First-principles data

cubic Ga6Zr (Fm-3m) by PET-MAD-S 1.6 (machine-learned potential) (remark: without LO-TO splitting) → maximum zone-center phonon frequency (no LO-TO splitting) 240 cm-1